First-principles data

formula  space group  system  functional  remark  substitutional energy [eV]
Mo3Se4  R-3  W substituting for Mo, 1 in 12  DFT-r2SCAN  -  0.5
SrCuO2  Cmcm  Rb substituting for Sr, 1 in 8  DFT-HSE06  -  3.5
pseudobrookite-type magnesium dititanate  -  iridium incorporated on the titanium sublattice, 1 in 12  r²SCAN+rVV10  -  8.9
BaAg2SiSTe3  No. 8  germanium incorporated on the silicon sublattice, 1 in 4  DFT-PBEsol  -  0.4
weberite-type MgAg2InF7  -  aluminum incorporated on the indium sublattice, 1 in 4  PET-OMat-S (machine-learned potential)  -  -4.1
Y2I3  C2/m  Ti substituting for Y (9-fold site), 1 in 12  vdW-DF  doubtful: it includes the strain energy of another functional's geometry  1.5
thallous phosphate  No. 173  silicon incorporated on the phosphorus sublattice, 1 in 4  DFT-r2SCAN  -  1.1
L12 TiIr3  No. 221  vanadium incorporated on the titanium sublattice, 1 in 8  DFT-HSE06  doubtful: it includes the strain energy of another functional's geometry  0.9
AgGa2Se4  No. 111  indium incorporated on the silver sublattice, 1 in 4  DFT-PBEsol  -  -1.6
luzonite (Cu3AsS4)  -  nitrogen incorporated on the sulfur sublattice, 1 in 16  DFT-HSE06  doubtful: it includes the strain energy of another functional's geometry  2.7
MgZr3  No. 123  hafnium incorporated on the zirconium sublattice (next to 12 Zr), 1 in 27  DFT-r2SCAN  -  -0.1
dicobalt germanide  No. 129  aluminum incorporated on the germanium sublattice, 1 in 8  DFT-HSE06  doubtful  0.1
RuSn2  No. 140  indium incorporated on the ruthenium sublattice, 1 in 8  SOGGA11  doubtful: it includes the strain energy of another functional's geometry  0.6
AgBiCr2O8  No. 82  vanadium incorporated on the chromium sublattice (site 1 of 2), 1 in 8  DFT-PBEsol  -  -0.5
HfSSe  No. 1  antimony incorporated on the selenium sublattice (site 1 of 5), 1 in 10  DFT-PBEsol  doubtful: it includes the strain energy of another functional's geometry  2.4
VPt3  Pm-3m  Al substituting for Pt, 1 in 24  DFT-PBEsol  -  -0.9